Calculated properties

the gas-phase dissociative ionization e⁻ + Hf(CF3)Cl3 → Hf(CF3)Cl2 + Cl⁺ + 2 e⁻ | PBE0-D3(BJ)//ωB97X-D3(BJ) (remark: not checked against measurements) | thermochemical reaction threshold ΔE(0 K) 18.33 eV
Co-for-Al substitution at the (112)[1-10] symmetric tilt grain boundary in the θ phase CuAl2, one solute atom per 0.83 nm² | RPBE (remark: not checked against measurements; a lower, rearranged form isn't counted; the fracture surfaces are metastable) | Rice-Wang strengthening energy per solute atom (positive = strengthening, negative = embrittling), solute left at its as-cleaved site 0.76 eV